Computed values

formula, symmetry, system, method, remark, result
In8Te2Se3S3, Pm, "neutral In vacancy (site 4 of 8), 32-atom cell, from the pure elements", r2SCAN+D3(BJ), -, formation energy E_f 2.50 eV
tetragonal ScV2(110) surface, I4/mmm, 4.5 Å thick layer, LDA, -, electronic DOS in a window of about ±0.2 eV centered on the Fermi energy 1.677 states/eV per atom
orthorhombic Hf3ZnP, Cmcm, -, PBEsol, -, electronic DOS in a window of about ±0.4 eV centered on the Fermi energy 0.659 states/eV per atom
tetragonal Hf4NbC5(100) surface, I4/m, 14.5 Å thick layer, r2SCAN+SOC, doubtful: it includes the strain energy of another functional's geometry, surface formation energy 2.57 J/m^2